| Formula | Space group | Case | Method | Remark | Result |
|---|---|---|---|---|---|
| rutile SnO₂ | P4₂/mnm | Mn_{Sn}, charge 0, spin 3/2, about D2h symmetry, nucleus: Sn with 6 O at 2.05 to 2.09 Å, 3.67 Å from the atom with the most spin, mean of 4 alike | DD-PBE0 on HSE06 geometries | the isotropic part lacks core polarization | a_iso(¹¹⁹Sn) -14.9 MHz; anisotropic ¹¹⁹Sn hyperfine coupling constant b (A∥ = a + 2b) -0.88 MHz |
| Pd diffusion along the Σ11 (113)[11̄0] symmetric tilt grain boundary in fcc Rh | - | - | PBEsol | the same calculation in r2SCAN missed its lab check | ΔE_sub of Pd relative to the most stable Pd state there 0.00 eV; energy of the Pd_Rh–V_Rh pair relative to the most stable Pd state there 1.63 eV |
| amorphous indium zinc oxide with an atomic In:Zn ratio of 5:1 | - | O atom (bonded to 4 In; 3.09 Å from the defect) at an O vacancy (charge 0; the missing O was bonded to 1 In and 2 Zn; nearest metals Zn at 1.6 Å, Zn at 1.6 Å, In at 1.8 Å, In at 3.1 Å and In at 3.6 Å) | r2SCAN | such values missed their lab check; a learned potential made the glass | ¹⁷O NMR quadrupolar coupling parameter C_Q 3.58 MHz; quadrupole asymmetry parameter η 0.25 |
| Ti(CH₃)Cl₃* ⟶ Ti(CH₂)Cl₃* + H* on a 17.1 nm⁻² H-precovered, Al-terminated Al₃Ti(110) surface | - | simulation cell of 1.4 nm² in the surface plane | harmonic transition-state theory on RPBE//rev-vdW-DF2 | the search may have missed a lower arrangement of the layer; a lower path may have been missed; may be too fast, as any rise to the separated fragments isn't counted | log₁₀ of the forward rate constant kf (s⁻¹) at 200 °C -2.6; log₁₀ of the forward rate constant kf (s⁻¹) at 300 °C 0.0; log₁₀ of the forward rate constant kf (s⁻¹) at 400 °C 1.8 |
| SiH₃* on Si-terminated Mo₃Si(110) precovered by PF₃* at 3.7 nm⁻² | - | simulation cell of 1.35 nm² in the surface plane | optB88-vdW//rev-vdW-DF2 | the same calculation in rev-vdW-DF2 missed its lab check on clean surfaces | reaction energy of formation from gaseous SiH₄ and gaseous H₂ -0.55 eV; change in E_ads with respect to the pristine surface (positive = less strongly bound) 0.44 eV |
| hydroxylated α-Al₂O₃(0001) surface with 15.3 bridging OH groups per nm² | - | C atom (in a molecule with no bond to the surface; bonded to H, O and C) of intact adsorbed benzaldehyde, adsorbed at a surface density of 0.73 × 10¹⁴ per cm² | HSE06 ΔSCF on r2SCAN+rVV10 geometries | its lab check passed, but had no case like this; less sure, as electrons probably drifted into a level that the hole pulls down | C 1s core-level binding energy (CLBE, from the surface's pre-adsorption vacuum level, aligned to one measured peak) 292.10 eV |
| Si-H bond scission in Si(SiH₃)F₂-H by OH⁻ and N(CH₃)₄⁺ in aqueous solution (model of silicon) | - | 1 M pre-complexed etchant, +3 explicit H2O, associative route | LC-ωPBE-D3(BJ)/SMD//B3LYP-D4 | this method missed its lab check; another path, with a much lower barrier, may be taken instead | Gibbs free energy barrier at 25 °C (largest rise from the reactants or any preceding minimum) 68.7 kJ mol⁻¹; lg(k/s⁻¹) per bond from Eyring theory at 25 °C and c(preassociated etchant) = 1 mol/L 0.8 |
| amorphous indium gallium oxide with an atomic In:Ga ratio of 1:5 | - | O atom (neighbours Ga at 1.86 Å (which has 5 O), Ga at 1.87 Å (4 O), Ga at 1.90 Å (5 O); 3.82 Å from the defect) at an O vacancy (charge 0; the missing O was bonded to 3 Ga; nearest metals Ga at 1.5 Å, Ga at 1.8 Å, Ga at 2.1 Å, Ga at 3.2 Å and Ga at 3.5 Å) | r2SCAN with half a core hole | such values missed their lab check; a learned potential made the glass | O K-edge XAS onset shift vs. the same atom in the defect-free structure 0.39 eV; ΔE_centroid (O K-edge XAS, relative to the same atom without the defect) -0.08 eV |
| 4H-SiC | P63mc | As on Si's site next to Cl on C's site, 4H polytype, charge 0, on the Si site with 4 C at 1.89 to 1.90 Å and the C site with 4 Si at 1.88 to 1.90 Å, atom: As with 3 C at 1.91 to 1.92 Å and 3 Si at 2.52 Å, part of the defect | HSE06 ΔSCF on r2SCAN geometries | such values missed their lab check | As 3d BE shift referenced to the arsenic-on-silicon defect with charge +1 -1.81 eV |
| TiC | Fm3̄m | F bound to the C vacancy, nearest neighbors of F: 6 Ti | RPBE on rescaled r2SCAN geometries | not checked against measurements | Eb of interstitial F to the vacancy (no ZPE, Eb > 0 for attraction) 3.12 eV; trapping energy of interstitial fluorine at the vacancy (positive if trapping is favourable, including r2SCAN zero-point energy) 3.12 eV |
| α-cristobalite SiO2(101) with 4.9 single silanols per nm² | - | reaction O-WF3(OH)2* + H2O → O-WF2(OH)3* + HF (co-reactant's ligand exchange; following O-H* + WF6 → O-WF5* + HF and then O-WF5* + H2O → O-WF4(OH)* + HF and then O-WF4(OH)* + H2O → O-WF3(OH)2* + HF; the grafted W is bonded to one O of the surface), 1.63 nm² cell | HSE06-D3(BJ)//r2SCAN+rVV10 | not checked against measurements | energy change on reactant adsorption (adsorbed minus separated) -0.82 eV; net energy change from isolated reactants to isolated products 0.37 eV; overall reaction energy at the most favourable site found (isolated reactants → isolated products) 0.30 eV; reaction energy from isolated reactants to adsorbed products (before desorption) -0.17 eV; energy required to desorb the gaseous product 0.55 eV |
| Cl loss from Si₂Cl₆* to give SiCl₂SiCl₃* and Cl* on the Si-terminated (101̄2) facet of NbSi₂ already carrying 5.2 Br adatoms per nm² | - | simulation cell of 1.53 nm² in the surface plane | rev-vdW-DF2 | DFT didn't follow the whole path | d(Si–Cl) at the transition state for the bond being cleaved 2.20 angstrom; absolute value of the transition-state imaginary frequency, frozen slab 6 1/cm; net atomic Bader charges summed over the adsorbate in the transition state -0.46 e; zero-point energy correction to the forward activation energy -0.03 eV |
| β-Si₃N₄(101̄0) with 4.5 NH₂ and 4.5 NH per nm², after F-for-NH₂ exchange at 1.5 per nm² | - | lateral cell area of 1.32 nm² | RPBE//r2SCAN+rVV10 | - | ΔE_vac vs. the unmodified surface (referenced to the potential deep in the slab) 0.39 eV |
| wurtzite ZnO | P63mc | Al on Zn's site next to Cu on Zn's site, charge +1, spin 1/2, about Cs symmetry | DD-PBE0 on HSE06 geometries | - | net spin magnetization summed over all Al sites 0.00 electrons; net spin magnetization summed over all Cu sites 0.78 electrons; net spin magnetization summed over all O sites 0.21 electrons; net spin magnetization summed over all Zn sites 0.01 electrons |
| niobium-doped cubic SrTiO₃ (space group Pm-3m), 3.7% Ti-site substitution, 6.2×10²⁰ cm⁻³ | - | periodic dopants in charge state q = 0, undoped lattice parameters from r2SCAN, w/o SOC | TASK on r2SCAN geometries | the same calculation in HSE06 missed its lab check; forms that distort the whole host were lower | theoretical electron-induced band gap change in the pristine host (jellium model, equal carrier density) 0.059 eV; conductivity effective mass of the undoped host with an equal electron concentration in jellium 0.746 m₀; bare plasma energy of the jellium-doped host at the same electron density 1.07 eV |
| antipolar o-ZrO₂ (Pbca) with Sn substituted at 6.25% of the cation sites | - | 0% biaxial strain relative to the polar phase's (001) plane, lowest-energy orientation for this phase, one Zr₃₀Sn₂O₆₄ SQS cell | r2SCAN | not checked against measurements | energy difference from the polar Pca2_1 film, E − E_film(Pca2_1) -5.2 meV per formula unit |